Li₂F (#164) by PET-MAD-S 1.6 (machine-learned potential) => volume per atom 12 Å3/atom